Ca3Al11 (Immm) by r2SCAN => imaginary part of the interband dielectric function at 0.5 eV 78, imaginary part of the interband dielectric function at 0.75 eV 69, imaginary part of the interband dielectric function at 1 eV 40, imaginary part of the interband dielectric function at 1.25 eV 33, imaginary part of the interband dielectric function at 1.5 eV 30, imaginary part of the interband dielectric function at 2 eV 30
HfPdZnIn intermetallic (F$\bar{4}$3m) by r2SCAN => imaginary part of the interband dielectric function at 3 eV 11, imaginary part of the interband dielectric function at 5 eV 14
DyRhSn intermetallic (P$\bar{6}$2m) by r2SCAN => bare intraband plasma frequency ħω_p 3.39 eV, smallest principal Drude plasma energy ħω_p 2.77 eV, lowest volume plasmon energy E$_{p}$ 14.81 eV, α$_{s}$ (opaque sample) 50 %, light transmittance τ$_{v}$ of a 10 nm layer 24 %, bandwidth of hyperbolic dispersion 0.00 eV
ErCd$_{2}$ intermetallic (P6/mmm) by r2SCAN => bare intraband plasma frequency ħω_p 5.67 eV, smallest principal Drude plasma energy ħω_p 4.98 eV, lowest volume plasmon energy E$_{p}$ 7.59 eV, negative of the ratio of the real to the imaginary part of the permittivity at 633 nm 0.64, α$_{s}$ (opaque sample) 40 %, light transmittance τ$_{v}$ of a 10 nm layer 43 %
Ca$_{2}$Au$_{5}$Zn$_{4}$ intermetallic (Immm) by r2SCAN => lightness (L*) 85, CIE 1976 a* coordinate 1, CIELAB b* 5, C*$_{ab}$ 6
titanium tantalum boride (TiTa$_{3}$B$_{8}$) (P6/mmm) by r2SCAN => rigidity modulus 232 GPa, E-modulus 553 GPa, Poisson's ratio (μ) 0.19, ρ$_{calc}$ 10.5 g/cm³, bulk modulus of elasticity 300 GPa, A$_{U}$ 0.23
barium bismuth antimonide (Ba$_{3}$BiSb) (P2$_{1}$/c) by HSE06 => theoretical energy gap 0.83 eV
sodium lithium platinum fluoride (NaLiPtF$_{6}$) (P$\bar{3}$1c) by r2SCAN => m*$_{DOS}$ (electrons) 22 m₀, effective density of states in the conduction band at 300 K 2.6e+21 cm^-3, E$_{CB2}$ − E$_{CB1}$ 0.00 eV, hole effective mass m$_{h}$* 10 m₀, hole density-of-states effective mass 23 m₀, effective valence band density of states (300 K) 2.8e+21 cm^-3
C$_{9}$H$_{10}$AsNO$_{4}$ (P$\bar{1}$) by r²SCAN+rVV10 => abs(C$_{Q}$) for N 3.00 MHz, highest N NQR frequency 2.66 MHz
cesium copper uranium selenide (CsCuUSe$_{3}$) (Cmcm) by r²SCAN+rVV10 => magnitude of m$_{s}$(U) with SOC 1.88 Bohr magnetons, total spin magnetization with SOC 1.90 μB per formula unit
NaLiPb2Br6 (R3) by r²SCAN+rVV10 => electron band mass 1.50 m₀
Ti$_{6}$Ru$_{5}$Ir intermetallic (Immm) by r2SCAN => mean imaginary part of the interband dielectric function from 800 to 2500 nm 24
TlNbO(P2O7) (P21/c) by r2SCAN => V$_{zz}$(Tl) -11.2 ×10²¹ V/m², asymmetry parameter η of the Tl EFG tensor 0.37, V$_{zz}$(Nb) -7.34 ×10²¹ V/m², asymmetry parameter η of the Nb EFG tensor 0.33, abs(C$_{Q}$) for Nb 56.8 MHz, highest Nb NQR frequency 9.38 MHz
Ba3In2O5F2 (I4/mmm) by r2SCAN => ⟨q$_{Bader}$⟩(Ba) 1.59 e, ⟨q$_{Bader}$⟩(In) 1.94 e, ⟨q$_{Bader}$⟩(O) -1.38 e, ⟨q$_{Bader}$⟩(F) -0.87 e
scheelite-type BiLiMo$_{2}$O$_{8}$ (I$\bar{4}$) by r²SCAN shifted to the HSE06 gap => n$_{∞}$ 2.28, high-frequency dielectric constant 5.22, real refractive index (589 nm) 2.38, birefringence Δn at long wavelengths 0.097, birefringence at 589 nm 0.119, Abbe number 18
Gd4Ga2O9 (P21/c) by r2SCAN => effective electron mass in the b direction 0.47 m₀, effective mass of electrons at an angle of 9° to the normal of the (100) plane 0.50 m₀, electron mass 9° off the c-axis 0.52 m₀